Computed values

[r2SCAN+rVV10] Ga2O3 (amorphous), reaction Ga-O + NH3 → Ga-NH2 + H-O of one molecule with one Ga-O bond, product of attack at the Ga of one GaO4 unit, on a typical 1.84 Å bond whose leaving O was shared by 3 Ga at 114° and 114° to it (remark: a learned potential made the glass; other bonds change too; the attacked bond doesn't fully break): Ga(attacked)–O(leaving) distance = 1.97 angstrom, Ga···N separation of the attacked centre and the guest molecule's N = 2.04 angstrom, separation of the migrating hydrogen from the molecule-derived nitrogen = 2.63 angstrom, O(leaving)–H(transferred) distance = 0.97 angstrom